compound  space group  case  functional  result
La3Mn2Fe2Si4  I-4m2  -  DFT-r2SCAN  magnetization M 0.24 μ_B/atom
BOF  Pnma  -  r²SCAN+rVV10  volumetric mass density 2.45 g/cm^3; energy relative to competing phases -2 meV atom⁻¹; cohesive energy per atom 6.12 eV per atom
rubidium auride oxide  Cmcm, no. 63  -  DFT-HSE06  theoretical minimum direct energy gap 1.44 eV
CuF4K  I4/mcm, no. 140  -  DFT-HSE06  magnetization M 0.00 μ_B/atom
AlNaS2  R-3m, no. 166  -  DFT-HSE06  average volume per atom 17.9 Å³/atom
CaICl  P-3m1  -  DFT-HSE06  theoretical band gap Eg 4.53 eV
lithium beryllium phosphate  I-4, no. 82  -  DFT-PBE  formation energy from the elements -2.47 eV per atom
BaO4SrTi  C2/m, no. 12  -  DD-r²SCANH with spin-orbit coupling  Eg^dir − Eg (DD-r2SCANH) 0.31 eV
CsFe2Se2Te  Cmcm, no. 63  transition: Néel  PBE force theorem  θCW (magnetic force theorem) -1243 K; magnon bandwidth W (force theorem) 306 meV; force-theorem magnon velocity 111.0 km/s
Ba6Mn2O18PdTe3  P-3m1, no. 164  -  r²SCAN+U  formation energy from the elements -2.25 eV per atom
V4S3Br2  P-3m1  -  r²SCAN+rVV10  formation energy from the elements -1.23 eV per atom
As4Cs2SnZn3  Ibam, no. 72  -  r²SCAN+rVV10  volumetric mass density 5.48 g/cm^3; energy relative to competing phases -22 meV atom⁻¹; cohesive energy per atom 2.70 eV per atom
Lu4Nb2O11  P-1, no. 2  -  DFT-PBE  formation energy from the elements -3.20 eV per atom
calcium hexafluoroplatinate  R-3, no. 148  -  DFT-HSE06  theoretical minimum direct energy gap 4.99 eV
FeMg3O4  C2/m, no. 12  -  r²SCAN+U  maximum magnetic moment on an individual atom 3.42 μB; saturation magnetisation μ_0M_s 0.00 T; magnetic energy difference ΔE = E_other − EFM (lowest-energy other order) -14 meV per magnetic atom
CoH6Sc  R-3m, no. 166  -  PBEsol, harmonic  lowest Γ-point optical phonon frequency (PBEsol, negative if imaginary) -29 1/cm; highest Γ-point phonon frequency without LO-TO splitting (PBEsol) 2008 1/cm; lowest phonon frequency at cell-doubling q-points (PBEsol, negative if imaginary) -202 1/cm; PBEsol frequency of the most unstable phonon mode (negative, or 0 if no mode is unstable) -202 1/cm; maximum lattice vibrational frequency at the PBEsol level 2028 1/cm
Co2CuF9  C2, no. 5  -  r²SCAN+U  average volume per atom 13.5 Å³/atom
VZn3 (110)  Pm-3m, no. 221  -  DFT-r2SCAN  electron work function 4.22 eV
CaFe2Cl6  C2/m  -  r²SCAN+U+rVV10  formation energy from the elements -1.69 eV per atom
BHfNbSn  P-6m2, no. 187  -  DFT-r2SCAN  bulk modulus 142 GPa
Fe3O8Sr3  Pmmm, no. 47  -  DFT-r2SCAN  volumetric mass density 5.41 g/cm^3; energy relative to competing phases 40 meV atom⁻¹; cohesive energy per atom 5.33 eV per atom; density of states at the Fermi level 0.06 per eV per atom
Au2Ge2La  I4/mmm, no. 139  -  DFT-r2SCAN  theoretical band gap Eg 0.00 eV
Cl6GaW  Pm, no. 6  -  r²SCAN+D4  volumetric mass density 3.63 g/cm^3
cesium hexafluorotitanate  P-3m1, no. 164  -  r²SCAN+rVV10  formation energy from the elements -3.60 eV per atom